r2SCAN with HSE06 band edges run on HfSnSi2O7 (C2), N on O's site, site 2b at 0 0.63 0.5 (remark: further charges may be stable) finished: (+/-) defect level above the top of the valence band = 1.45 eV, (+/-) defect level below the bottom of the conduction band = 2.71 eV
HSE06 run on H1 K1 Na2 O2 (I4mm), O-site Cl, 2a (0, 0, 0.36) finished: (+/0) defect level above the top of the valence band = 3.80 eV, donor ionization energy (+/0) = 0.04 eV